Compound  Space group  Case  Method  Result
ordered Cs0.5Rb0.5NaSe0.25S0.75  I4mm  -  MACE-MPA-0 (machine-learned potential)  energy of formation -1.07 eV per atom
Sc2NiAl  P4/mmm  (110) face, 4.5 Å slab  LDA  work function 3.64 eV